Calculated properties

- NaCuMgSnS4 (space group Pc), (010) surface: r²SCAN valence band maximum below the vacuum level 4.64 eV
- FeSi16C15 (space group P3m1): r²SCAN magnetic moment per atom 0.00 μB per atom
- YZr2N3 (space group P-3m1): r²SCAN G-modulus 157 GPa, elastic modulus 385 GPa
- Ag3NbSe4 (silver niobium selenide) (space group P-43m): r2SCAN+rVV10 density ρ 5.29 g/cc, energy above the convex hull of competing phases 23 meV atom⁻¹, cohesive energy of the solid 3.82 eV atom⁻¹